Calculated properties

PBEsol run on tetragonal Ir₈Ta (100) in I4/mmm, d_slab = 8.2 Å finished: electron work function = 4.95 eV
HSEsol run on tetragonal Bi₄Y₅S (110) in I4/m, d_slab = 6.8 Å finished: electron work function = 3.84 eV